Task: estimate the r²SCAN result for Na2BaP2 in I4/mmm, No. 139.
Answer: me* 0.42 mₑ

Task: estimate the LAK result for In2SeBr4 in I4/mmm, No. 139.
Answer: me* 0.61 mₑ

Task: estimate the r2SCAN+D3(BJ)+SOC result for CsAgI2 in P4/nmm, No. 129.
Answer: me* 0.41 mₑ

Task: estimate the OFR2 result for Ti2N2O in Cmc21, No. 36.
Answer: me* 0.94 mₑ

Task: estimate the LDA result for GaAl4P3As2 in R3m, No. 160.
Answer: me* 0.33 mₑ

Task: estimate the LDA result for Zr2PtS6 in P-3m1, No. 164.
Answer: me* 0.57 mₑ

Q: What does OFR2 give for ordered Zn0.5Cd0.5Br2 in P2221, No. 17?
A: The me* is 0.39 mₑ.

Q: What does PBEsol give for Rb2KInI4 in P2/m (remark: doubtful)?
A: The me* is 0.49 mₑ.

Task: estimate the LDA result for In2Al5P7 in R3m, No. 160.
Answer: me* 0.34 mₑ

Q: What does PBEsol give for Al2CF2 in P-3m1, No. 164?
A: The me* is 0.52 mₑ.

Q: What does PBEsol+D3(BJ) give for GaAlSb2 in Pmn21?
A: The me* is 0.15 mₑ.

Task: estimate the LDA result for NaAg3ZrSe4 in P-43m, No. 215.
Answer: me* 0.24 mₑ

Q: What does HLE16 give for ZnAgGaTe3 in Cm, No. 8?
A: The me* is 0.14 mₑ.

Task: estimate the PBEsol result for CdPtH6 in R-3, No. 148.
Answer: me* 0.35 mₑ

Q: What does r2SCAN+D3(BJ) give for Zn3Sb6SeS2 in Cm, No. 8?
A: The me* is 0.26 mₑ.

Task: estimate the HSE06 result for Ga5P2As2Sb in R3m, No. 160.
Answer: me* 0.09 mₑ

Task: estimate the PBEsol result for Al3PAsSb in P3m1.
Answer: me* 0.33 mₑ

Task: estimate the r²SCAN result for CsLiHgS2 in I-4m2, No. 119.
Answer: me* 0.25 mₑ

Q: What does HSE06 give for NaSnAlF6 in P1, No. 1 (remark: doubtful)?
A: The me* is 1.08 mₑ.

Task: estimate the mBJ result for SrPbAlNbO6 in F-43m, No. 216.
Answer: me* 1.37 mₑ

Task: estimate the LDA result for SrSnSe2 in R-3m, No. 166.
Answer: me* 0.19 mₑ

Q: What does PBEsol give for BaCaMgTe3 in Cmcm, No. 63?
A: The me* is 0.41 mₑ.

Task: estimate the r2SCAN+D3(BJ)-ATM result for SrCaIn4O8 in F-43m, No. 216.
Answer: me* 0.31 mₑ

Q: What does r²SCAN give for HfZrN2O in I4mm (remark: doubtful)?
A: The me* is 0.36 mₑ.

Task: estimate the r²SCAN result for Be2Cd2Se3S in Cm, No. 8.
Answer: me* 0.20 mₑ

Task: estimate the r²SCAN result for CaIn2PbI3Br3 in P1, No. 1 (remark: doubtful).
Answer: me* 0.79 mₑ

Q: What does mBJ give for Sr2BiSbO6 in R-3, No. 148?
A: The me* is 0.47 mₑ.

Task: estimate the vdW-DF-cx result for TiSi5C6 in P3m1, No. 156.
Answer: me* 1.31 mₑ

Q: What does r2SCAN+D3(BJ) give for ZrTi3F8 in R3m (remark: doubtful)?
A: The me* is 3.58 mₑ.

Task: estimate the r²SCAN result for Pb2SSe in I-42d (remark: doubtful).
Answer: me* 0.47 mₑ

Q: What does r²SCAN give for HfTi3Rh4As4 in P-43m?
A: The me* is 0.63 mₑ.

Q: What does WC give for magnesium gallium selenide in I-4, No. 82?
A: The me* is 0.16 mₑ.